r2SCAN gives MgGa2MoS6 in C2/c a magnetic moment per atom of 0.00 Bohr magnetons per atom.

r2SCAN+rVV10 gives LaNiPdCu in Pmma a magnetic moment per atom of 0.00 Bohr magnetons per atom.

r2SCAN gives Ba2SnMo2N4 in I4/mmm, #139 a magnetic moment per atom of 0.19 Bohr magnetons per atom.

r2SCAN predicts that A15 Nb3Ge in Pm-3n (remark: the magnetic order is undecided) has a magnetic moment per atom of 0.13 Bohr magnetons per atom.

r2SCAN+U+rVV10 predicts that CoWO3(CO3) in P21/c, #14 has a magnetic moment per atom of 0.00 Bohr magnetons per atom.

r2SCAN gives CaPtGa2O5 in Pmmm, #47 a magnetic moment per atom of 0.03 Bohr magnetons per atom.

r2SCAN+rVV10 predicts that TaNb2Se5 in Cm, #8 has a magnetic moment per atom of 0.00 Bohr magnetons per atom.

r2SCAN+rVV10 gives Zn3ZrS5 in Pmma, #51 a magnetic moment per atom of 0.00 Bohr magnetons per atom.

r2SCAN gives YTa3V2Fe12 in I-4m2, #119 a magnetic moment per atom of 1.15 Bohr magnetons per atom.

r2SCAN+U gives LiMnO2 in Pmmn a magnetic moment per atom of 0.00 Bohr magnetons per atom.

r2SCAN gives Cu4TaO4 in R-3m, #166 a magnetic moment per atom of 0.00 Bohr magnetons per atom.

r2SCAN+U predicts that CoFeVO5 in C2/c, #15 has a magnetic moment per atom of 0.00 Bohr magnetons per atom.

r2SCAN gives Fe5CoP3 in Amm2, #38 a magnetic moment per atom of 0.94 Bohr magnetons per atom.

r2SCAN gives TiCr2GaC2 in P63/mmc, #194 a magnetic moment per atom of 0.00 Bohr magnetons per atom.

r2SCAN predicts that CoRu3 in R-3m, #166 (remark: the magnetic order is undecided) has a magnetic moment per atom of 0.47 Bohr magnetons per atom.

HSEsol predicts that YNiSb in F-43m, #216 has a magnetic moment per atom of 0.00 Bohr magnetons per atom.

r2SCAN predicts that SrCu6O8 in Fm-3m, #225 (remark: the magnetic order is undecided) has a magnetic moment per atom of 0.05 Bohr magnetons per atom.

r2SCAN+U gives Sr3NiO4 in Immm a magnetic moment per atom of 0.00 Bohr magnetons per atom.

r2SCAN+rVV10 gives CdTe in Pm-3n, #223 a magnetic moment per atom of 0.00 Bohr magnetons per atom.

r2SCAN+U+rVV10 gives NiSbO(PO4) in P21/c, #14 a magnetic moment per atom of 0.00 Bohr magnetons per atom.

r2SCAN gives LaTa5N4 in C2/m, #12 a magnetic moment per atom of 0.00 Bohr magnetons per atom.

r2SCAN+rVV10 predicts that MgSnO in Pmmm has a magnetic moment per atom of 0.00 Bohr magnetons per atom.

r2SCAN predicts that Y3MoN5 in P21/c has a magnetic moment per atom of 0.00 Bohr magnetons per atom.

r2SCAN+rVV10 gives In2GeTe4 in P21/m, #11 a magnetic moment per atom of 0.00 Bohr magnetons per atom.

r2SCAN+U predicts that Cr2Mo4O9 in P-3, #147 has a magnetic moment per atom of 0.00 Bohr magnetons per atom.

r2SCAN gives Co2IrAl4 in P4/mmm, #123 (remark: the magnetic order is undecided) a magnetic moment per atom of 0.00 Bohr magnetons per atom.

r2SCAN predicts that Ag2GeS3 in Cmc21, #36 has a magnetic moment per atom of 0.00 Bohr magnetons per atom.

r2SCAN predicts that Fe2MoO6 in R3m has a magnetic moment per atom of 0.00 Bohr magnetons per atom.

r2SCAN+U predicts that Sc2Ti3IrO12 in P2/c, #13 has a magnetic moment per atom of 0.00 Bohr magnetons per atom.

r2SCAN predicts that LaZr3N5 in Cmcm, #63 has a magnetic moment per atom of 0.00 Bohr magnetons per atom.

r2SCAN gives CaF2 in Pnma a magnetic moment per atom of 0.00 Bohr magnetons per atom.

r2SCAN gives Zn5O4 in I-4, #82 a magnetic moment per atom of 0.00 Bohr magnetons per atom.